## Mn diffusion along the coincidence interface of Cu(111) with β-Si₃N₄(0001), 9:1 coincidence cell, rotation angle 0°, Si₃N₄ strained by -0.3% and -0.3%
RPBE results
remark: the same calculation in r2SCAN missed its lab check; an idealized interface
ΔE(Mn_Cu–V_Cu) vs. the lowest-energy Mn configuration there: 0.55 eV
excess energy of interstitial or interstitialcy Mn over the most favorable Mn state there: 0.30 eV